DFT results

## ScPtPdZn [I-4m2], (100) surface, 8.2 Å film
rMS-RPBEl results
DOS near E_F (about ±0.2 eV): 0.531 states/eV per atom

## Sn2TiO4 [#135], zirconium replacing tin, 1 in 8
LDA results
remark: doubtful: it includes the strain energy of another functional's geometry
substitution energy E_sub: -1.7 eV